crystal; case; theory; result
gaseous SF5Br⁺; doublet, cation of: bromopentafluorosulfur; ωB97X-D3(BJ); "S Hirshfeld charge 0.64 e; lowest Hirshfeld partial charge on any F atom -0.02 e; highest Hirshfeld charge on any F atom 0.02 e; Br Hirshfeld charge 0.41 e; Hirshfeld ρ_s(S) 0.00; lowest Hirshfeld spin population (N_α − N_β) on one F atom 0.00"
gaseous SOBr2⁻; doublet, anion of: thionyl bromide; ωB97X-D3(BJ); "S Hirshfeld charge 0.26 e; O Hirshfeld charge -0.27 e; Hirshfeld net atomic charge on each bromine -0.49 e; Hirshfeld ρ_s(S) 0.59; Hirshfeld ρ_s(O) 0.36; Hirshfeld spin density on each bromine atom 0.02"
gaseous SO2⁻; doublet, anion of: sulfur dioxide; ωB97X-D3(BJ); "S Hirshfeld charge -0.03 e; Hirshfeld net atomic charge on each oxygen -0.49 e; Hirshfeld ρ_s(S) 0.55; Hirshfeld spin density on each oxygen atom 0.22"
gaseous SI2⁻; doublet, anion of: sulfur diiodide; ωB97X-D3(BJ); "S Hirshfeld charge -0.30 e; lowest Hirshfeld partial charge on any I atom -0.50 e; highest Hirshfeld charge on any I atom -0.20 e; Hirshfeld ρ_s(S) 0.46; lowest Hirshfeld spin population (N_α − N_β) on one I atom 0.07; highest I Hirshfeld spin population 0.46"
gaseous SF; name: sulfur monofluoride; ωB97X-D3(BJ); "S Hirshfeld charge 0.09 e; F Hirshfeld charge -0.09 e; Hirshfeld ρ_s(S) 0.89; Hirshfeld ρ_s(F) 0.12"
gaseous S(OMe)2⁺; doublet, cation of: dimethoxosulfur; ωB97X-D3(BJ); "S Hirshfeld charge 0.56 e; net charge of each methoxo ligand from Hirshfeld analysis 0.22 e; Hirshfeld ρ_s(S) 0.61; lowest single-ligand methoxide spin population (Hirshfeld analysis) 0.18; highest net spin population on one methoxy moiety from Hirshfeld partitioning 0.21"